## W (bcc) sigma-5 (210)[001] symmetric tilt boundary containing Ru, solute on the W site 0.3 Å away from the interface plane, boundary area of 0.90 nm² per solute atom
r2SCAN results
remark: this method missed its lab check
energy change on moving the solute from a substitutional site in bulk W to the segregation site: -1.47 eV